Calculated properties

Compound, Case, Theory, Remark, Isotropic ¹⁷⁷Hf hyperfine coupling a [MHz], Axial ¹⁷⁷Hf hyperfine coupling b (A∥ = a + 2b) [MHz]
m-hafnium dioxide, "O monovacancy next to Ti at the Hf position, charge -1, spin 1/2, on the O site with 3 Hf at a mean 2.08 Å, about C1 symmetry, nucleus: Hf with 6 O at 2.03 to 2.28 Å, 3.79 Å from the atom with the most spin", PBEsol on HSE06 geometries, hardly checked against measurements for such a metal; the isotropic part lacks core polarization, -48.0, -2.07